## anatase titanium dioxide in I4_1/amd, substitutional Sr on the Ti site
DD-RSH-CAM results
transition level above valence band (0/-2): 2.15 eV
transition level below conduction band (0/-2): 2.51 eV